DFT results

Within PBEsol, Ge₂NiPt (space group P4mm, #99) is found to have an a of 3.396 Å, a length of lattice vector c of 4.991 Å, a density of 11.51 g/cm3, a mean nearest-neighbor separation of 2.443 Å and an average bond length from Ge to its 10 closest atoms of 2.684 Å.
In substituting for Pb in Pb2ZrTiO6 (space group P4mm) (1 in 6) was studied in PBEsol, where its total spin moment per cell equals 0.998 μB and its largest atomic spin magnetic moment equals 0.379 μB.
Neutral Te on the W site in MoS₂Te₂W (space group P-6m2, #187) (24 atoms per supercell) was studied in rVV10, where its mean outward NN displacement Δr around the defect equals 0.148 Å and its maximum host-atom displacement equals 0.154 Å.
Within rev-vdW-DF2, Al₂C₄Mo₃Ta₃ (space group P3m1, #156) is found to have a near-Fermi-level density of states (DOS, window half-width ≈ 0.4 eV) of 0.424 states/eV per atom.
Within PBE, a (10-10) film of MnBi (about 11 Å thick) is found to have a WF of 4.3 eV.
As on the C site in CGeSi₂ (space group P6₃mc, #186) (substitution level 1/8) was studied in r2SCAN, where its substitution energy equals -0.5 eV.
Within optB86b-vdW, Ag₅CuSn₂ (space group Pm, #6) is found to have a near-Fermi-level density of states (DOS, window half-width ≈ 0.4 eV) of 0.268 states/eV per atom.
W substituting for P in Li2TaPO6 (space group R3) (1 in 4) was studied in PBEsol, where its a equals 4.967 Å, its length of lattice vector c equals 12.99 Å, its mean distance between the dopant and its 6 nearest neighbours equals 1.912 Å and its atomic volume change ΔΩ/Ω_0 equals 4.224 %.